Computed values

Q: What does DFT (r2SCAN) give for TlAg3Al4O12 (Im-3)?
A: The volumetric mass density is 7.06 g/cm³, the energy relative to the most stable decomposition products is 65 meV/atom and the cohesion energy is 4.72 eV per atom.

Q: What does hybrid DFT (HSE06) give for Al4Sb2Te2Se (Cm)?
A: The calculated electronic band gap is 2.2 eV.